First-principles data

When monoclinic Zr2TiGeO8 [Cm, #8] (biaxially strained by +2% in the (100) plane) is calculated with PBEsol (remark: doubtful), the harmonic mean of the directional hole effective masses is 6.362 m_e.
When tetragonal PbSi9 [I-4, #82] (shear strain of +1.8% between the [110] and [001] directions) is calculated with GLLB-SC, the harmonic mean of the directional hole effective masses is 0.226 m_e.
We ran PBEsol on monoclinic Ge3Si3N8 [Pm, #6] (at 6 GPa) and found that its harmonic mean of the directional hole effective masses is 1.291 m_e.
We ran PBE+U on monoclinic Ta3SbO10 [Pm, #6] and found that its harmonic mean of the directional hole effective masses is 2.394 m_e.
When PbAl2HfO6 [R32] is calculated with r2SCAN+rVV10, the harmonic mean of the directional hole effective masses is 1.261 m_e.
We ran PBE+D3(BJ) on KLiH2S2 [P-4m2] (at 4 GPa) (remark: doubtful) and found that its harmonic mean of the directional hole effective masses is 2.582 m_e.
We ran PBE on rhombohedral Sc3Ga3WO12 [R3, #146] (remark: doubtful) and found that its harmonic mean of the directional hole effective masses is 2.791 m_e.
We ran PBEsol on tetragonal Au2ZnSiS4 [I-42m, #121] (at 6 GPa) and found that its harmonic mean of the directional hole effective masses is 0.243 m_e.